CuBO₂ in I-42d, lead-for-boron substitution (PbB), 1-in-10 replacement
functional: r2SCAN meta-GGA
ΔE_sub: 5.46 eV

HgWO₄ in C2/c, sulfur-for-oxygen substitution (SO) (4-fold site), 1-in-16 replacement
functional: DFT-LDA
remark: doubtful: it includes the strain energy of another functional's geometry
ΔE_sub: 2.88 eV

GaAl₆P₆Sb in Cm, indium-for-aluminum substitution (InAl) (site 4 of 6), 1-in-18 replacement
functional: MS0
remark: doubtful: it includes the strain energy of another functional's geometry
ΔE_sub: 1.00 eV

Ti₃Se₄ in P6₃/m, tungsten-for-titanium substitution (WTi), 1-in-12 replacement
functional: r2SCAN meta-GGA
ΔE_sub: 2.88 eV